First-principles data

ScTiIr [#62] by DFT (PBE) => ħω_p (minimum over directions) 2.06 eV, plasma frequency maximized over polarization directions 3.02 eV, rms group velocity of electrons at the Fermi energy 2.13 10⁵ m/s, product of bulk resistivity and electron mean free path 17.5 10⁻¹⁶ Ω m², resistivity × electron MFP, best axis 13.1 10⁻¹⁶ Ω m², worst-axis ρλ product 23.3 10⁻¹⁶ Ω m²
Sc3Ru2Ge3 [#63] by DFT (PBEsol) => ħω_p (minimum over directions) 1.58 eV, plasma frequency maximized over polarization directions 2.68 eV, rms group velocity of electrons at the Fermi energy 2.67 10⁵ m/s, product of bulk resistivity and electron mean free path 30.9 10⁻¹⁶ Ω m², resistivity × electron MFP, best axis 20.4 10⁻¹⁶ Ω m², worst-axis ρλ product 49.3 10⁻¹⁶ Ω m²
CaRhIn [Pnma] by DFT (r2SCAN) => ħω_p (minimum over directions) 3.94 eV, plasma frequency maximized over polarization directions 4.66 eV, rms group velocity of electrons at the Fermi energy 5.42 10⁵ m/s, product of bulk resistivity and electron mean free path 15.7 10⁻¹⁶ Ω m², resistivity × electron MFP, best axis 12.8 10⁻¹⁶ Ω m², worst-axis ρλ product 18.2 10⁻¹⁶ Ω m²
LiCu2Si [#225] by DFT (PBE) => ħω_p (minimum over directions) 7.58 eV, plasma frequency maximized over polarization directions 7.58 eV, rms group velocity of electrons at the Fermi energy 10.64 10⁵ m/s, product of bulk resistivity and electron mean free path 9.2 10⁻¹⁶ Ω m², resistivity × electron MFP, best axis 9.2 10⁻¹⁶ Ω m², worst-axis ρλ product 9.2 10⁻¹⁶ Ω m²
CsPd5PbS2 [#123] by DFT (PBEsol) => ħω_p (minimum over directions) 0.78 eV, plasma frequency maximized over polarization directions 3.34 eV, rms group velocity of electrons at the Fermi energy 3.16 10⁵ m/s, product of bulk resistivity and electron mean free path 23.2 10⁻¹⁶ Ω m², resistivity × electron MFP, best axis 15.9 10⁻¹⁶ Ω m², worst-axis ρλ product 312.2 10⁻¹⁶ Ω m²
Sr3Al2Ge2 [#71] by DFT (r2SCAN) => ħω_p (minimum over directions) 0.72 eV, plasma frequency maximized over polarization directions 2.95 eV, rms group velocity of electrons at the Fermi energy 4.63 10⁵ m/s, product of bulk resistivity and electron mean free path 44.3 10⁻¹⁶ Ω m², resistivity × electron MFP, best axis 25.3 10⁻¹⁶ Ω m², worst-axis ρλ product 462.1 10⁻¹⁶ Ω m²
Li3Ba4Ge3As2 [Pmm2] by DFT (PBEsol) => ħω_p (minimum over directions) 0.39 eV, plasma frequency maximized over polarization directions 1.88 eV, rms group velocity of electrons at the Fermi energy 2.66 10⁵ m/s, product of bulk resistivity and electron mean free path 68.6 10⁻¹⁶ Ω m², resistivity × electron MFP, best axis 47.2 10⁻¹⁶ Ω m², worst-axis ρλ product 405.7 10⁻¹⁶ Ω m²
CaTc4P2 [Cmmm] by DFT (r2SCAN) => ħω_p (minimum over directions) 2.28 eV, plasma frequency maximized over polarization directions 4.30 eV, rms group velocity of electrons at the Fermi energy 3.76 10⁵ m/s, product of bulk resistivity and electron mean free path 15.4 10⁻¹⁶ Ω m², resistivity × electron MFP, best axis 10.6 10⁻¹⁶ Ω m², worst-axis ρλ product 37.4 10⁻¹⁶ Ω m²